Computed values

KAcSeTe (11-20) surface (No. 160), t_film = 7.0 Å by PBEsol -> ionization potential 4.07 eV
BaCu2Te2 (010) surface (No. 62), t_film = 8.8 Å by HSEsol -> ionization potential 4.39 eV
AgInSe2 (11-20) surface (No. 156), t_film = 4.3 Å by LDA -> ionization potential 5.86 eV
LaH2I (No. 164), two-dimensional crystal, 2 layers thick by r2SCAN+D3(BJ) -> ionization potential 6.34 eV
Sc2InN3 (010) surface (No. 15), t_film = 14.4 Å by HISS -> ionization potential 4.96 eV
Sr2ScBiO6 (11-20) surface (No. 148), t_film = 8.7 Å by HSEsol -> ionization potential 6.91 eV
ordered In0.6Al0.4P0.8As0.2 (100) surface (No. 44), t_film = 8.1 Å by PBEsol -> ionization potential 5.33 eV
CaCO3 (001) surface (No. 2), t_film = 18.7 Å by r2SCAN -> ionization potential 6.28 eV
orthorhombic CuGeO3 (No. 51), two-dimensional crystal, 2 layers thick by rVV10 (remark: not the ground state) -> ionization potential 6.37 eV
CsGeTaS5 (P-1), (100) surface, 13.2 Å film by PBEsol -> ionization potential 5.24 eV
ZnMoN2 (11-20) surface (No. 194), t_film = 5.8 Å by HSE06 -> ionization potential 4.24 eV
Sr2AsI, (11-20) slab, thickness ≈ 9 Å, indices referred to the ordered cell, Sb substituted for the outermost As by r2SCAN -> ionization potential 3.84 eV
Ba2ZnNAs (010) surface (No. 11), t_film = 4.1 Å by r2SCAN -> ionization potential 2.36 eV
BaSrPt (11-20) surface (No. 156), t_film = 4.4 Å by r2SCAN -> ionization potential 2.37 eV
Li4SrAs2 (11-20) surface (No. 166), t_film = 4.4 Å by LDA -> ionization potential 3.10 eV
MgCd2SSe2 (100) surface (No. 44), t_film = 12.6 Å by HSE12 -> ionization potential 6.77 eV
Cd3HgS2Te2 (P3m1), (11-20) surface, 8.7 Å film by HSE06 -> ionization potential 5.90 eV
InAlS2 (Ima2), (010) surface, 9.0 Å film by PBEsol -> ionization potential 5.50 eV
ordered AlP0.25As0.25Sb0.5 (010) surface (No. 8), t_film = 4.1 Å by HSEsol -> ionization potential 5.90 eV
YAlN2 (010) surface (No. 33), t_film = 14.0 Å by PBEsol -> ionization potential 3.99 eV
Rb2HfF6 (11-20) surface (No. 164), t_film = 12.2 Å by r2SCAN -> ionization potential 8.52 eV
ScInSe2 (R3m), (11-20) surface, 7.6 Å film by r2SCAN+SOC -> ionization potential 4.96 eV
Hf3PtS8, sheet by vdW-DF2 -> ionization potential 6.50 eV
KZnP, (11-20) film, about 8 Å thick, with Rb for the outermost K by HSE06 -> ionization potential 3.85 eV
InAlBP3 (Imm2), (010) surface, 7.4 Å film by HSEsol -> ionization potential 5.04 eV
Pb3O4 (Pbam), (100) surface, 17.0 Å film by PBEsol -> ionization potential 6.02 eV
Li3NbO4 (100) surface (No. 139), t_film = 10.2 Å by HSE06 -> ionization potential 7.20 eV
SrScCuTe3 (Cmcm), (110) surface, 12.1 Å film by WC -> ionization potential 4.42 eV
ordered CdS0.6Se0.4 (100) surface (No. 71), t_film = 7.7 Å by LDA -> ionization potential 5.30 eV
CaPb2O2Cl2 (C2/m), sheet, 1 layer by HSE06 -> ionization potential 6.80 eV
PtSSe (No. 8), two-dimensional crystal, 1 monolayer by SCAN+rVV10 (remark: doubtful) -> ionization potential 6.64 eV
Rb2PtAs2 (100) surface (No. 63), t_film = 13.2 Å by PBEsol -> ionization potential 2.08 eV